C-for-Si substitution in the near-interface region of SiO2 on polar-oriented 4H-SiC, SiC side of interface 2 between C-face 4H-SiC(000-1) and SiO2, depth 3.8 Å, site with bonds to 4 C
functional: DFT-r2SCAN
remark: one site in one model; shallow levels aren't counted
thermodynamically stable charge state over the entire 4H-SiC band gap: 0.00 e